Q: What does DFT-r2SCAN give for Ag4CuF5 in I4/m?
A: The mean Bader atomic volume of silver is 17.6 Å³, the mean Bader atomic volume of copper is 8.3 Å³ and the mean Bader atomic volume of fluorine is 12.3 Å³.

Task: estimate the DFT-r2SCAN result for BaZn2Ga3 in P6/mmm.
Answer: Bader partial charge averaged over Ba sites 1.17 e, Bader partial charge averaged over Zn sites -0.09 e and Bader partial charge averaged over Ga sites -0.33 e

Q: What does DFT-r2SCAN give for BaPd3O4 in Pm-3n?
A: The computed band-gap energy is 0.00 eV.

Q: What does r2SCAN+rVV10 give for CeYBr6 in C2/m?
A: The hole effective density of states (Nv) at 300 K is 3.1e+21 per cm³, the separation of the two highest valence bands in the VBM spin channel is 1.78 eV and the separation of the valence-band edges of the two spin channels is 1.79 eV.

Task: estimate the DFT-r2SCAN result for BaLaGaO4 in P212121.
Answer: K/G 2.18, longitudinal acoustic velocity 5.22 km/s, transverse acoustic velocity 2.78 km/s, average sound velocity 3.11 km/s, Debye temperature (ΘD) 372 K and minimum lattice thermal conductivity 0.97 W/mK

Task: estimate the r2SCAN with spin–orbit coupling result for CaCrRhP2 in I-4m2.
Answer: magneto-crystalline anisotropy energy density K_MCA 0.24 MJ/m³ and magnetocrystalline anisotropy (MCA) 0.12 meV per magnetic atom

Q: What does DFT-r2SCAN give for MgRh3In3 in R-3m?
A: The maximum ρλ over the transport axes is 19.9 ×10⁻¹⁶ Ω m² and the degree of transport spin polarisation is 9 %.

Task: estimate the DFT-r2SCAN result for BaPt2GaGe in P4/nmm.
Answer: CIELAB lightness L* 79, CIE a* -7, b* (CIELAB color) 11 and metric chroma C*ab 13

Q: What does DFT-r2SCAN give for Ag7AlF12 in P-1?
A: The bulk elastic modulus is 51 GPa.

Task: estimate the DFT-r2SCAN result for La2Pd6As in C2/m.
Answer: Vzz(La) 1.76 ×10²¹ V/m², EFG asymmetry (La) 0.14, unsigned quadrupole coupling constant (QCC) of La 8.76 MHz, highest NQR transition frequency for La 1.87 MHz, Vzz(As) 2.58 ×10²¹ V/m² and EFG asymmetry (As) 0.23

Task: estimate the r2SCAN+U result for Cu5Cr2O2(PO4)4 in C2/m.
Answer: net magnetization 0.037 T

Task: estimate the DFT-r2SCAN result for LaIn2Sn2 in Cmcm.
Answer: In–In nearest-neighbor distance 3.22 Å, closest La–Sn contact distance 3.29 Å and Sn–Sn nearest-neighbor distance 3.29 Å